When a surface Al atom (bonded to 3 O, and to C of the adsorbate; 0.4 Å above the adsorbate-free surface's top heavy atom) beside intact adsorbed CH2 on bare (0001) surface of α-Al₂O₃ (θ = 0.73 nm⁻²) is calculated with HSE06 ΔSCF on r2SCAN+rVV10 geometries, the Al 2p3/2 core-level shift with respect to the substrate line is -0.27 eV.